Q: What does HSE06 give for silver substituting for aluminum in sapphire (Al<sub>2</sub>O<sub>3</sub>) (charge 0, spin 1, about C3 symmetry, nucleus: Al with 6 O at 1.85 to 1.97 Å, 2.84 Å from the atom with the most spin, mean of 3 alike) (remark: the isotropic part lacks core polarization)?
A: The smallest-magnitude principal value of the ²⁷Al hyperfine tensor is -3.54 MHz, the intermediate-magnitude principal value of the ²⁷Al hyperfine tensor is -4.74 MHz and the ²⁷Al principal hyperfine constant A<sub>ii</sub> (largest in magnitude) is -5.13 MHz.

Task: estimate the HSE06 result for Y on Al's site next to interstitial N in wurtzite AlN (P63mc) (charge +2, spin 1/2, about C1 symmetry, nucleus: Al with 4 N at 1.83 to 2.00 Å, 2.49 Å from the atom with the most spin) (remark: the isotropic part lacks core polarization).
Answer: smallest-magnitude principal value of the ²⁷Al hyperfine tensor 15.6 MHz, intermediate-magnitude principal value of the ²⁷Al hyperfine tensor 16.1 MHz and ²⁷Al principal hyperfine constant A<sub>ii</sub> (largest in magnitude) 29.6 MHz